{"formula": "tetragonal LaNRh2Si2", "sg": "I4/mmm", "xc": "r2SCAN", "density [g/cm³]": 7.24, "energy above competing phases [meV/atom]": -19, "cohesive energy [eV/atom]": 6.09, "states at Fermi level [per eV per atom]": 0.34}
{"formula": "monoclinic O3SbSr", "sg": "P21/c", "xc": "r2SCAN", "density [g/cm³]": 5.97, "energy above competing phases [meV/atom]": 128, "cohesive energy [eV/atom]": 4.77}
{"formula": "monoclinic C2NaO2", "sg": "P21/c", "xc": "r2SCAN+rVV10", "density [g/cm³]": 2.22, "energy above competing phases [meV/atom]": 270, "cohesive energy [eV/atom]": 5.54}
{"formula": "rhombohedral H3KSe10Si4", "sg": "R3", "xc": "r2SCAN+rVV10", "density [g/cm³]": 3.02, "cohesive energy [eV/atom]": 3.48}
{"formula": "CsLaHg2Cd2", "sg": "P-3m1", "xc": "r2SCAN", "density [g/cm³]": 7.36, "energy above competing phases [meV/atom]": 42, "cohesive energy [eV/atom]": 1.62, "states at Fermi level [per eV per atom]": 0.87}
{"formula": "LuCI", "sg": "C2/m", "xc": "r2SCAN+rVV10", "density [g/cm³]": 7.57, "energy above competing phases [meV/atom]": 3, "cohesive energy [eV/atom]": 5.56, "states at Fermi level [per eV per atom]": 0.32}
{"formula": "orthorhombic AgCu2PSSe3", "sg": "Pmn21", "xc": "r2SCAN", "density [g/cm³]": 5.31, "energy above competing phases [meV/atom]": 4, "cohesive energy [eV/atom]": 3.30}
{"formula": "monoclinic O8PSm2V", "sg": "C2/m", "xc": "r2SCAN", "density [g/cm³]": 5.29, "energy above competing phases [meV/atom]": 6}
{"formula": "tetragonal Zn-In-Ga compound ZnInGa3", "sg": "I4mm", "xc": "r2SCAN", "density [g/cm³]": 6.66, "cohesive energy [eV/atom]": 2.43, "states at Fermi level [per eV per atom]": 0.327}
{"formula": "Rb2Pd3S4", "sg": "Fmmm", "xc": "r2SCAN+rVV10", "density [g/cm³]": 4.74, "energy above competing phases [meV/atom]": -48, "cohesive energy [eV/atom]": 3.89}
{"formula": "orthorhombic BrI3Te", "sg": "Immm", "xc": "optB86b-vdW", "density [g/cm³]": 5.11, "energy above competing phases [meV/atom]": 71}
{"formula": "cubic Mo-Tc compound MoTc", "sg": "Pm-3m", "xc": "r2SCAN", "density [g/cm³]": 10.73, "energy above competing phases [meV/atom]": 70, "cohesive energy [eV/atom]": 5.87, "states at Fermi level [per eV per atom]": 1.09}